{"compound": "LiGaMo2O8", "space_group": "P-1", "system": "ε_biax = -1.2% in the (010) plane", "method": "PBEsol", "elastic strain energy [meV per atom]": 1.024, "mean in-plane stress (negative in compression) [GPa]": -1.054}
{"compound": "HfW2N3", "space_group": "P-3m1", "method": "AM05", "average volume per atom [Å³/atom]": 10.3}
{"compound": "GeSiO4", "space_group": "P-421m", "system": "(001) plane strained biaxially by +2%, remaining dimensions unchanged", "method": "PBEsol", "hole effective mass (harmonic mean over directions) [m₀]": 1.312, "elastic strain energy [meV per atom]": 9.872, "mean in-plane stress (negative in compression) [GPa]": 9.197}
{"compound": "RbAgI2", "space_group": "P-3m1", "system": "external pressure of 1 GPa", "method": "PBE", "average volume per atom [Å³/atom]": 37.0}